Computed values

crystal & symmetry & case & method & remark & result \\
\hline
K2SrCdCl6 & Fm-3m & - & PBEsol & - & electron effective mass m* 0.38 m₀ \\
NaIn3Sb2Te2 & P-4m2 & - & SevenNet-0 (machine-learned potential) & - & bulk modulus B$_0$ 27 GPa \\
Al$_2$BAs$_3$ & #156 & -0.5% uniaxial strain along [0001] & HSE06 & - & theoretical energy gap 1.21 eV \\
Mn2As7P & P1 & - & r2SCAN & - & formation energy per atom -0.08 eV/atom \\
Ni3Au2Bi & P-6m2 & - & SevenNet-0 (machine-learned potential) & - & wavenumber of the lowest-lying optical phonon at the Brillouin zone centre (negative if imaginary) 24.40 cm⁻¹ \\
Al$_2$CoRh$_3$Ni$_2$ & #69 & - & PBEsol & - & average distance d$_{avg}$ from Rh to the 12 nearest atoms 2.637 Å \\
SrSe2 & C2/c & - & TASK & - & theoretical energy gap 1.21 eV \\
K$_2$RbSc$_3$Te$_6$ & #8 & - & mBJ & - & theoretical energy gap 1.45 eV \\
CsAgPo & P4/nmm & +2% biaxial strain in the (001) plane & CAM-B3LYP+SOC & - & theoretical min. direct gap 2.447 eV; strain energy per atom 2.506 meV/atom; ⟨σ$_∥$⟩ (tension positive) 0.502 GPa \\
Mo$_2$Al & #164 & - & HSE03 & - & atomic volume 15.2 Å³ per atom \\
RaPtBr$_6$ & #166 & - & PBE0-1/3 & - & theoretical energy gap 3.34 eV \\
Hf$_2$PbGeO$_8$ & #35 & - & PBEsol & doubtful & mean high-frequency relative permittivity 5.527; average κ$_L$ at 300 K 9.342 W/(m K); lattice thermal conductivity (κ$_{xx}$ + κ$_{yy}$ + κ$_{zz}$)/3 at 300 K with one isotope per element 9.377 W/(m K); n$_∞$ (orientational average) 2.351 \\